Calculated properties

Q: What does DFT (PBEsol) give for rhombohedral barium titanate (+4.5% shear deformation between [0001] and [11-20])?
A: The calculated band gap is 2.28 eV.
Experiment gives unstrained BaTiO3 (perovskite, P4mm) a band gap of 3.3 eV (approximate).